gas-phase ion-pair formation e⁻ + MoCp(CO)(NO) → MoCp(NO)⁻ + CO⁺ + e⁻
functional: ωB97M-V//ωB97X-D3(BJ)
remark: not checked against measurements; the double hybrid and the other functionals disagree
thermochemical threshold E_th(0 K): 14.79 eV

the gas-phase dissociative ionization e⁻ + HfCl3(OAc) → HfCl2(OAc) + Cl⁺ + 2 e⁻
functional: PBE0-D3(BJ)//ωB97X-D3(BJ)
remark: not checked against measurements
thermochemical threshold E_th(0 K): 18.12 eV

the gas-phase dissociative ionization e⁻ + Hf(NMe2)3(OH) → Hf(NMe2)2(OH) + NMe2⁺ + 2 e⁻
functional: ωB97M-V//ωB97X-D3(BJ)
remark: not checked against measurements; a ground state's spin is unsure; the ion is taken intact, though it has a lower isomer
thermochemical threshold E_th(0 K): 12.94 eV

fragmentation of an isolated Co(NH2)2 molecule into Co(NH2)⁻ and NH2 upon electron attachment
functional: r2SCAN-D4//ωB97X-D3(BJ)
remark: not checked against measurements
thermochemical threshold E_th(0 K): 2.47 eV

ionizing electron–IrH(PF3)3 collision producing IrH(PF3)2 + PF3⁺ + 2e in the gas phase
functional: B2GP-PLYP-D3(BJ)//ωB97X-D3(BJ)
remark: not checked against measurements
thermochemical threshold E_th(0 K): 13.57 eV

gas-phase ion-pair formation e⁻ + SiCl2(NMe2)2 → SiCl2(NMe2)⁺ + NMe2⁻ + e⁻
functional: B2GP-PLYP-D3(BJ)//ωB97X-D3(BJ)
remark: not checked against measurements
thermochemical threshold E_th(0 K): 10.30 eV

the gas-phase dissociative electron attachment e⁻ + Ta(NtBu)(OH)2 → Ta(OH)2⁻ + NtBu
functional: ωB97M-V//ωB97X-D3(BJ)
remark: not checked against measurements
thermochemical threshold E_th(0 K): 5.19 eV

gas-phase dissociative electron attachment e⁻ + Hdmpd → dmpd + H⁻, parent molecule: 2,4-dimethyl-1,3-pentadiene, dmpd: 2,4-dimethylpentadienyl radical
functional: r2SCAN-D4//ωB97X-D3(BJ)
remark: not checked against measurements
thermochemical threshold E_th(0 K): 2.58 eV

fragmentation of an isolated GeF3(NH2) molecule into GeF3⁻ and NH2 upon electron attachment
functional: ωB97M-V//ωB97X-D3(BJ)
remark: not checked against measurements
thermochemical threshold E_th(0 K): 0.01 eV

the gas-phase dissociative electron attachment e⁻ + GeH2Cl → GeHCl⁻ + H
functional: B2GP-PLYP-D3(BJ)//ωB97X-D3(BJ)
remark: not checked against measurements
thermochemical threshold E_th(0 K): 0.61 eV

gas-phase ion-pair formation e⁻ + SnCl(NMe2)2 → Sn(NMe2)2⁺ + Cl⁻ + e⁻
functional: r2SCAN-D4//ωB97X-D3(BJ)
remark: not checked against measurements
thermochemical threshold E_th(0 K): 5.87 eV

gas-phase dissociative electron attachment e⁻ + Te(vinyl) → Te⁻ + C2H3
functional: ωB97M-V//ωB97X-D3(BJ)
remark: not checked against measurements
thermochemical threshold E_th(0 K): 0.75 eV

gas-phase ion-pair formation e⁻ + Ir(iPr-amd)(CO)2 → Ir(iPr-amd)(CO)⁻ + CO⁺ + e⁻, iPr-amd: N,N'-diisopropylacetamidinato
functional: B2GP-PLYP-D3(BJ)//ωB97X-D3(BJ)
remark: not checked against measurements
thermochemical threshold E_th(0 K): 15.74 eV

gas-phase dissociative ionization e⁻ + AlF3(thf) → AlF2(thf) + F⁺ + 2 e⁻, thf: tetrahydrofuran
functional: ωB97M-V//ωB97X-D3(BJ)
remark: not checked against measurements
thermochemical threshold E_th(0 K): 24.67 eV

gas-phase DI channel e⁻ + RuH2(CO)3 → 2e⁻ + RuH(CO)3⁺ + H
functional: CCSD(T)//ωB97X-D3(BJ)
remark: not checked against measurements
thermochemical threshold E_th(0 K): 10.18 eV

gas-phase dissociative electron attachment e⁻ + Se(SiMe3)F → SeF⁻ + SiMe3
functional: ωB97M-V//ωB97X-D3(BJ)
remark: not checked against measurements
thermochemical threshold E_th(0 K): 1.19 eV

gas-phase DI channel e⁻ + CHFBr2 → 2e⁻ + CFBr2⁺ + H
functional: PBE0-D3(BJ)//ωB97X-D3(BJ)
thermochemical threshold E_th(0 K): 11.95 eV

reaction TaFCl3(g) + e⁻ → TaFCl2(g) + Cl⁻(g)
functional: B2GP-PLYP-D3(BJ)//ωB97X-D3(BJ)
remark: not checked against measurements; a ground state's spin is unsure
thermochemical threshold E_th(0 K): 0.80 eV

the gas-phase dissociative electron attachment e⁻ + SiMe3(dmp) → SiMe3 + dmp⁻, dmp: 3-dimethylaminopropyl
functional: B2GP-PLYP-D3(BJ)//ωB97X-D3(BJ)
remark: not checked against measurements
thermochemical threshold E_th(0 K): 3.81 eV

gas-phase dissociative ionization e⁻ + Ti(allyl)Cl3 → TiCl3 + allyl⁺ + 2 e⁻
functional: ωB97M-V//ωB97X-D3(BJ)
remark: not checked against measurements
thermochemical threshold E_th(0 K): 9.65 eV

SnF2(NH2)⁻ + NH2⁺ ion-pair channel of gas-phase SnF2(NH2)2 under electron impact
functional: r2SCAN-D4//ωB97X-D3(BJ)
remark: not checked against measurements
thermochemical threshold E_th(0 K): 10.82 eV

gas-phase dissociative electron attachment e⁻ + GaMe2(CH2tBu) → GaMe(CH2tBu)⁻ + CH3
functional: PBE0-D3(BJ)//ωB97X-D3(BJ)
remark: not checked against measurements
thermochemical threshold E_th(0 K): 2.11 eV

gas-phase dissociative ionization e⁻ + SiMe2(NH2) → SiMe(NH2) + CH3⁺ + 2 e⁻
functional: PBE0-D3(BJ)//ωB97X-D3(BJ)
remark: not checked against measurements
thermochemical threshold E_th(0 K): 12.20 eV

dissociative ionization of gaseous As(CF3) by electron impact yielding As⁺ + CF3 + 2 e⁻
functional: B2GP-PLYP-D3(BJ)//ωB97X-D3(BJ)
remark: not checked against measurements; an atom's spin-orbit lowering may be too small
thermochemical threshold E_th(0 K): 11.94 eV